Calculations on Pd substituting for Sc at the (111) coherent twin boundary in cubic scandium trialuminide (Pm-3m) (mirror-type twin boundary) with r2SCAN (VASP) yield a net atomic charge of Pd from Bader analysis, site nearest the fault plane of -2.3 e, a minimum Pd–Al separation for the site nearest the fault plane of 2.434 angstrom, a distance of the Pd atom from its nominal position when occupying the site nearest the fault plane of 0.71 angstrom, a net atomic charge of Pd from Bader analysis, far from the fault of -2.2 e, a minimum Pd–Al distance far from the fault plane of 2.530 angstrom and an off-site shift Δr(Pd) at a site remote from the fault of 0.60 angstrom.
With r2SCAN+rVV10, we obtain for one Pd atom on free-standing monolayer 1H-MoS2 with O substituting both S atoms of one column (in its adsorbed configuration) a QTAIM charge of Pd of 0.25 e, a Hirshfeld magnetic moment of Pd of 0.00 μ_B, a total magnetization of 0 μ_B, a nearest-neighbor Pd–S distance of 2.26 angstrom and a nearest-neighbor Pd–Mo distance of 2.84 angstrom.
Calculations on one Pd atom on free-standing monolayer 1H-MoSe2 with one Se vacancy in the upper face (where it lands from above) with r2SCAN+rVV10 yield a QTAIM charge of Pd of -0.25 e, a Hirshfeld magnetic moment of Pd of 0.00 μ_B, a total magnetization of 0 μ_B and a nearest-neighbor Pd–Mo distance of 2.65 angstrom.
With r2SCAN (VASP), we obtain for Au-site Pd at the (111) ISF in cubic gold (Fm-3m) a net atomic charge of Pd from Bader analysis, site nearest the fault plane of 0.1 e, a minimum Pd–Au separation for the site nearest the fault plane of 2.897 angstrom, a distance of the Pd atom from its nominal position when occupying the site nearest the fault plane of 0.01 angstrom, a net atomic charge of Pd from Bader analysis, far from the fault of 0.1 e, a minimum Pd–Au distance far from the fault plane of 2.895 angstrom and an off-site shift Δr(Pd) at a site remote from the fault of 0.00 angstrom.
With r2SCAN on r2SCAN+rVV10 geometries, we obtain for a surface Pd atom (bonded to 9 Pd, and to N of the adsorbate; 0.1 Å above the adsorbate-free surface's top heavy atom; one of 2 alike) beside the adsorbed product of the step SiMe3(NMe2) → SiMe3* + NMe2* on bare Pd(111) (coverage 0.95 per nm²) (remark: the product may have lower forms) a ground-state QTAIM charge of Pd of 0.14 e and a final-state partial charge on Pd from Bader analysis, including the charge of the core hole of 0.27 e.
With r2SCAN+rVV10, we obtain for an isolated Pd adatom on free-standing graphene containing a Stone-Wales defect (in its adsorbed configuration) a QTAIM charge of Pd of 0.24 e, a Hirshfeld magnetic moment of Pd of 0.00 μ_B, a total magnetization of 0 μ_B and a nearest-neighbor Pd–C distance of 2.10 angstrom.
Calculations on single Pd atom on freestanding 1T-PtSe2 monolayer with one Se vacancy in the top Se layer (initial adsorption site, atom arriving from below) with r2SCAN+rVV10 yield a QTAIM charge of Pd of 0.16 e, a Hirshfeld magnetic moment of Pd of 0.00 μ_B, a total magnetization of 0 μ_B, a nearest-neighbor Pd–Se distance of 2.33 angstrom and a nearest-neighbor Pd–Pt distance of 2.66 angstrom.
Calculations on a palladium-for-nitrogen substitution in cubic titanium(III) nitride (Fm-3m) with r2SCAN yield a q_Bader(Pd) of -1.08 e, a local magnetic moment on Pd of 0.0 μ_B, a relaxation volume of 14.1 Å^3, a shortest Pd-Ti interatomic distance of 2.36 angstrom and a shortest Pd-N interatomic distance of 3.01 angstrom.